Computed values

crystal & system & method & remark & ¹⁷O quadrupole coupling constant (C_Q) [MHz] \\
\hline
InGaZnO4 in a low-density amorphous state at 5.53 g/cm³ & O atom (bonded to 2 In and 2 Ga; 3.17 Å from the defect) at an O vacancy (charge 0; the missing O was bonded to 2 In and 1 Zn; nearest metals In at 1.6 Å, In at 1.9 Å, Zn at 3.4 Å, Zn at 3.4 Å and Zn at 3.5 Å) & LAK on r2SCAN geometries & such values missed their lab check; a learned potential made the glass; the sign means little, as η is near 1 & 2.39 \\